ZrVSi2 (space group R-3m) by PET-MAD-S 1.6 (machine-learned potential) (remark: doubtful: it relaxed to a cell whose proportions differ from the given one's by over 8%) -> lowest optical phonon at the zone centre (negative if imaginary) 204.8 cm⁻¹